First-principles data

Crystal, Case, Method, Remark, Result
bcc Mo Σ5 (001) twist grain boundary containing Sc, one solute atom per 0.99 nm², PBEsol, only its sign in r2SCAN was checked against measurements, Rice-Wang change in the work of separation per solute atom (negative if embrittling) (solute left where the cleavage finds it) -1.07 eV
Ti substituting for Al at the Σ5 (210)[001] symmetric tilt grain boundary in CsCl-type NiAl, one solute atom per 0.73 nm², RPBE, not checked against measurements, Rice-Wang change in the work of separation per solute atom (negative if embrittling) (solute left where the cleavage finds it) 0.60 eV
Cu substituted for Si in the [1-10]-tilt Σ9 (221) symmetric grain boundary of fluorite CoSi2, one solute atom per 1.27 nm², r²SCAN, not checked against measurements, Rice-Wang change in the work of separation per solute atom (negative if embrittling) (solute left where the cleavage finds it) 0.18 eV; change in the work of separation per area (solute left where the cleavage finds it) 0.02 J/m²; free-surface segregation energy from a substitutional site in bulk CoSi2 (negative if bound) (solute left where the cleavage finds it) -0.43 eV
Co_Cu at the Al-terminated θ-CuAl2(001)/N-terminated WC-type TaN(0001) coincidence interface, "one solute atom per 1.08 nm², matched at 3:15 surface cells, rotated by 15°, TaN strained by 0.1% and -3.7%", PBEsol, "the same calculation in r2SCAN missed its lab check; an idealized interface, with no sites tried inside the TaN; the fracture surfaces are metastable; the conductor would break within itself first", Rice-Wang change in the work of separation per solute atom (negative if embrittling) (solute on the CuAl2 fracture surface) -0.26 eV